Ga dangling bond (backed by two As and one O) with added Cl near the interface of Al2O3 on Ga-terminated GaAs(001), distance into GaAs from interface 1: 0.7 Å (upper cation-terminated (001) face of GaAs, Al2O3 overlayer) by HSE06 (remark: one site in one model; shallow levels aren't counted; a lower structure may be missing; the passivant also bonds to other atoms) → stable charge across the gap of GaAs 0.00 e